Simulation summary

Ba<sub>2</sub>Mg<sub>17</sub> (space group R-3m, #166), cell and coordinates from the r²SCAN meta-GGA
functional: LAK + Boltzmann transport with a constant mean free path
remark: not checked against measurements
transverse orbital magnetoresistance ratio averaged over three axes for field times mean free path of 100 T nm: 11 %
transverse orbital magnetoresistance ratio averaged over three axes for field times mean free path of 1000 T nm: 210 %
three-axis-averaged longitudinal orbital magnetoresistance at Bλ = 100 T·nm: 6.0 %
three-axis-averaged longitudinal orbital magnetoresistance at Bλ = 1000 T·nm: 64 %

Hf<sub>2</sub>Pd (space group Fd-3m, #227), cell and coordinates from the r²SCAN meta-GGA
functional: LAK + Boltzmann transport with a constant mean free path
remark: not checked against measurements; it has a gap, or nearly one, in some functional, so may be no metal
transverse orbital magnetoresistance ratio averaged over three axes for field times mean free path of 100 T nm: 3.5 %
transverse orbital magnetoresistance ratio averaged over three axes for field times mean free path of 1000 T nm: 81 %
three-axis-averaged longitudinal orbital magnetoresistance at Bλ = 100 T·nm: 1.6 %
three-axis-averaged longitudinal orbital magnetoresistance at Bλ = 1000 T·nm: 13 %

tungsten diarsenide (WAs<sub>2</sub>) (space group C2/m, #12), relaxed using the r2SCAN functional, b the shortest axis and a the longest
functional: PBEsol + Boltzmann transport with a constant mean free path
remark: not checked against measurements
transverse orbital magnetoresistance ratio averaged over three axes for field times mean free path of 100 T nm: 1.5 %
transverse orbital magnetoresistance ratio averaged over three axes for field times mean free path of 1000 T nm: 54 %
three-axis-averaged longitudinal orbital magnetoresistance at Bλ = 100 T·nm: 0.79 %
three-axis-averaged longitudinal orbital magnetoresistance at Bλ = 1000 T·nm: 24 %

CaCu5-type Cu<sub>5</sub>Sr (space group P6/mmm, #191), cell and coordinates from the r²SCAN meta-GGA
functional: r2SCAN + Boltzmann transport with a constant mean free path
remark: not checked against measurements
transverse orbital magnetoresistance ratio averaged over three axes for field times mean free path of 100 T nm: 2.7 %
transverse orbital magnetoresistance ratio averaged over three axes for field times mean free path of 1000 T nm: 55 %
three-axis-averaged longitudinal orbital magnetoresistance at Bλ = 100 T·nm: 1.3 %
three-axis-averaged longitudinal orbital magnetoresistance at Bλ = 1000 T·nm: 22 %

C14 Al<sub>2</sub>Hf (space group P6<sub>3</sub>/mmc, #194), cell and coordinates from the r²SCAN meta-GGA
functional: r2SCAN + Boltzmann transport with a constant mean free path
remark: not checked against measurements
transverse orbital magnetoresistance ratio averaged over three axes for field times mean free path of 100 T nm: 7.1 %
transverse orbital magnetoresistance ratio averaged over three axes for field times mean free path of 1000 T nm: 160 %
three-axis-averaged longitudinal orbital magnetoresistance at Bλ = 100 T·nm: 3.4 %
three-axis-averaged longitudinal orbital magnetoresistance at Bλ = 1000 T·nm: 34 %

LuMo6S8 (space group R-3), r2SCAN structure
functional: LAK + Boltzmann transport with a constant mean free path
remark: not checked against measurements
transverse orbital magnetoresistance ratio averaged over three axes for field times mean free path of 100 T nm: 1.2 %
transverse orbital magnetoresistance ratio averaged over three axes for field times mean free path of 1000 T nm: 28 %
three-axis-averaged longitudinal orbital magnetoresistance at Bλ = 100 T·nm: 0.45 %
three-axis-averaged longitudinal orbital magnetoresistance at Bλ = 1000 T·nm: 15 %

CoGa<sub>5</sub>Lu (space group P4/mmm, #123), cell and coordinates from the r²SCAN meta-GGA
functional: r2SCAN + Boltzmann transport with a constant mean free path
remark: not checked against measurements
transverse orbital magnetoresistance ratio averaged over three axes for field times mean free path of 100 T nm: 1.6 %
transverse orbital magnetoresistance ratio averaged over three axes for field times mean free path of 1000 T nm: 41 %
three-axis-averaged longitudinal orbital magnetoresistance at Bλ = 100 T·nm: 0.41 %
three-axis-averaged longitudinal orbital magnetoresistance at Bλ = 1000 T·nm: 9.2 %

CaTl<sub>3</sub> (space group Pm-3m, #221), cell and coordinates from the r²SCAN meta-GGA
functional: LAK + Boltzmann transport with a constant mean free path
remark: not checked against measurements
transverse orbital magnetoresistance ratio averaged over three axes for field times mean free path of 100 T nm: 2.2 %
transverse orbital magnetoresistance ratio averaged over three axes for field times mean free path of 1000 T nm: 50 %
three-axis-averaged longitudinal orbital magnetoresistance at Bλ = 100 T·nm: 1.1 %
three-axis-averaged longitudinal orbital magnetoresistance at Bλ = 1000 T·nm: 17 %